crystal & symmetry & system & functional & remark & work function [eV] \\
\hline
Ni2InGa2 & - & (10-10) film, about 11 Å thick (on the ordered crystal's own axes) & LDA & - & 4.97 \\
WRh & P4/mmm & (110) surface, 7.7 Å film & PBEsol & - & 4.75 \\
TiAuCuIn & F-43m & (110) surface, 6.8 Å film & PBEsol & - & 4.65 \\
(110) Al$_3$Co$_2$Rh surface & P4/mmm & t$_{film}$ = 8.2 Å & r2SCAN & doubtful & 4.95 \\